Computed values

- MoWZrN2(010) surface in Cc, 10.4 Å thin film: TM (remark: doubtful: it includes the strain energy of another functional's geometry) surface energy 2.78 J/m^2
- GaInAsSb(110) surface in P2221, 8.6 Å thin film: hybrid DFT (HSE06) (remark: doubtful: it includes the strain energy of another functional's geometry) surface energy 0.44 J/m^2
- sigma-Ni2P2O7(010) surface, 14.7 Å thin film: r²SCAN+rVV10 (remark: not the ground state) surface energy 0.94 J/m^2
- GaZnAg(11-20) surface in P3m1, 5.8 Å thin film: r²SCAN+D3(BJ)-ATM surface energy 0.95 J/m^2
- Pb5Se4Te(001) surface in I4/mmm, 15.4 Å thin film: BEEF-vdW (remark: doubtful: it includes the strain energy of another functional's geometry) surface energy 0.26 J/m^2
- MoPd3 in R-3m, (11-20) surface, 6.9 Å film: DFT (r2SCAN) surface energy 2.02 J/m^2
- GaZnTi(11-20) surface in P-6m2, 4.2 Å thin film: r²SCAN+SOC surface energy 1.48 J/m^2
- InCu2Rh(100) surface in I-4m2, 5.8 Å thin film: DFT (r2SCAN) surface energy 1.52 J/m^2
- AlV3(010) surface in Cmmm, 8.5 Å thin film: rMS-RPBEl (remark: doubtful: it includes the strain energy of another functional's geometry) surface energy 2.02 J/m^2
- SrZnSn2 in P21/m, (010) surface, 13.5 Å film: HISS (remark: doubtful: it includes the strain energy of another functional's geometry) surface energy 0.59 J/m^2
- HfTiInN in P-3m1, (11-20) surface, 7.9 Å film: hybrid DFT (HSE06) (remark: doubtful: it includes the strain energy of another functional's geometry) surface energy 1.82 J/m^2
- Nb3As2P(010) surface in Imm2, 15.2 Å thin film: vdW-DF-cx (remark: doubtful: it includes the strain energy of another functional's geometry) surface energy 2.88 J/m^2
- CdCaPH(11-20) surface in P63mc, 4.2 Å thin film: DFT-PBEsol surface energy 0.71 J/m^2
- Na5H4F(110) surface in C2/m, 9.5 Å thin film: optB88-vdW (remark: doubtful: it includes the strain energy of another functional's geometry) surface energy 0.71 J/m^2
- BaSr2Cu in R-3m, (11-20) surface, 8.7 Å film: hybrid DFT (HSE06) (remark: doubtful: it includes the strain energy of another functional's geometry) surface energy 0.42 J/m^2
- Pt8Ti(100) surface in I4/mmm, 8.3 Å thin film: DFT (r2SCAN) surface energy 2.31 J/m^2
- LiCl2 in P-1, (100) surface, 7.0 Å film: HISS (remark: doubtful: it includes the strain energy of another functional's geometry) surface energy 0.09 J/m^2
- In3Te in P4/mmm, (110) surface, 11.1 Å film: HSE03 (remark: doubtful: it includes the strain energy of another functional's geometry) surface energy 0.25 J/m^2
- InAs(001) surface in P42/mnm, 4.3 Å thin film: DFT-PBEsol surface energy 0.46 J/m^2 [lab value: InAs (F-43m): surface energy = 0.43 J/m² (single crystal, (110) face, indentation)]
- TiRh2Al in I4/mmm, (100) surface, 6.2 Å film: DFT (r2SCAN) surface energy 2.36 J/m^2
- Bi2ZrHf3As2(11-20) surface in P3m1, 7.8 Å thin film: hybrid DFT (HSE06) (remark: doubtful: it includes the strain energy of another functional's geometry) surface energy 1.38 J/m^2
- Cu4Ti(001) surface in Pnma, 19.2 Å thin film: EAM (force field) surface energy 1.64 J/m^2
- AgMgCl3(010) surface in P21/m, 13.0 Å thin film: DFT-PBEsol surface energy 0.23 J/m^2
- NaKTeBr6(11-20) surface in P312, 7.3 Å thin film: hybrid DFT (HSE06) (remark: doubtful: it includes the strain energy of another functional's geometry) surface energy 0.14 J/m^2